PBE gives a (010)-oriented Na6Sn2Zn surface (C2/m) (11.0 Å film) a specific surface energy of 0.35 J/m2.
LDA gives the (010) surface of Ga2AlAs3 (Imm2) (18.3 Å film) (remark: doubtful: it includes the strain energy of another functional's geometry) a specific surface energy of 0.77 J/m2.
LDA predicts that a (110)-oriented NiW surface (P4/mmm) (11.3 Å film) (remark: doubtful: it includes the strain energy of another functional's geometry) has a specific surface energy of 3.19 J/m2.
SevenNet-0 (machine-learned potential) predicts that a (10-10)-oriented N3NbTa2 surface (P-62m) (9.0 Å film) has a specific surface energy of 1.94 J/m2.